| Compound | Symmetry | System | Method | Result |
|---|---|---|---|---|
| In2Y4O | P2_1/m, No. 11 | +1% equibiaxial strain in (001) | MACE-MPA-0 (machine-learned potential) | V/N 26.8 A^3/atom |
| IrSn2 | I4/mcm | - | PBEsol | formation energy from the elements -0.27 eV atom⁻¹ |
| Ir3PuB2 | P6/mmm, No. 191 | - | HSE06 | D(E) averaged from about 0.2 eV below to about 0.2 eV above E_F 0.238 states/eV per atom; spin polarisation near the Fermi level 39.14 %; largest local spin magnetic moment μ_spin 4.989 Bohr magnetons |
| ordered Hf0.75Ti0.25O2 | P-4m2, No. 115 | keeping the Hf3ZrO8 lattice | r2SCAN | computed electronic band gap 2.57 eV |